2H-tungsten(IV) selenide (P6₃/mmc), iodine-for-selenium substitution by HSE (remark: a further charge may be stable; this method missed its lab check) -> highest stable charge 1 e, lowest stable charge 0.00 e
2H-WS2 (P63/mmc), Al on W's site by HSE (remark: a lower state may be missing; not checked against measurements) -> highest stable charge 0.00 e